Calculated properties

Formula	Space group	System	Method	Defect formation energy [eV]
monoclinic K3CaHP2O8	C2/m	neutral Ca vacancy defect, 60-atom cell, from the pure elements	DFT-r2SCAN	10.71